Q: What does r²SCAN ΔSCF on r²SCAN+rVV10 geometries give for a surface Ta atom (bonded to 5 N, and to Br of the adsorbate; 0.5 Å below the adsorbate-free surface's top heavy atom; one of 2 alike) beside reacted Br2 (split into 2 × Br (on Ta)) on uncovered, distorted (100) face of TaN in its cubic phase (areal coverage of 0.65 per square nanometer) (remark: its lab check passed, but had no case like this; the thin slab distorts; the surface is metastable, as it has a lower form; the slab is probably too thin, so it may be 0.4 eV off; other products may be lower)?
A: The Ta 4f7/2 chemical shift referenced to the substrate's own Ta 4f7/2 line is -0.02 eV, the initial-state contribution to the Ta 4f7/2 core-level shift relative to the substrate peak is -0.12 eV and the final-state (screening) contribution to the Ta 4f7/2 binding energy shift from the substrate line is 0.10 eV.